- Ag2HgSe2 (C2/m): Meep, on r2SCAN+rVV10 with the gap of HSE06 extinction ratio of the wire-grid polariser at a wavelength of 248 nm 32.2 dB, pass-axis transmittance of the wire grid at 248 nm 44 %
- NdCu4Ag (F-43m): Meep, on r2SCAN extinction ratio of the wire-grid polariser at a wavelength of 248 nm 25.2 dB, pass-axis transmittance of the wire grid at 248 nm 45 %
- Lu7Ni2Te2 (Imm2): Meep, on r2SCAN+rVV10 extinction ratio of the wire-grid polariser at a wavelength of 248 nm 30.5 dB, pass-axis transmittance of the wire grid at 248 nm 44 %
- Y2FeCrO6 (P21/c): Meep, on r2SCAN+U with the gap of HSE06 extinction ratio of the wire-grid polariser at a wavelength of 248 nm 9.1 dB, pass-axis transmittance of the wire grid at 248 nm 72 %